We ran PBE linear response, Monte Carlo on Mn2Pt5Zn in P4/mmm (transition: Néel) and found that its Néel temperature by linear response is 568 K.
When alpha-Fe2O3 in R-3c, no. 167 (transition: Néel) is calculated with r2SCAN linear response, Monte Carlo, the Néel temperature by linear response is 1040 K. In the lab, Fe2O3 (R-3c) shows a Néel temperature of 950 K (hematite (α)).
When CoRbO2 in Ama2, no. 40 (transition: Néel) is calculated with r2SCAN linear response, Monte Carlo, the Néel temperature by linear response is 527 K.
When VLuGe in I4/mmm, no. 139 (transition: Néel) is calculated with PBE linear response, Monte Carlo, the Néel temperature by linear response is 324 K.